First-principles data

- wurtzite GaP (P63mc): PBEsol (remark: doubtful) mean electronic relative permittivity 10.37, long-wavelength refractive index (mean over directions) 3.220 [measured: GaP (F-43m): electronic permittivity 9.1 (optical dielectric constant); GaP (zincblende, F-43m): refractive index 3.36 (300 K)]
- Ag3 As2 K3 (R$\bar{3}$m, #166): PBEsol (remark: doubtful) mean electronic relative permittivity 8.637, long-wavelength refractive index (mean over directions) 2.939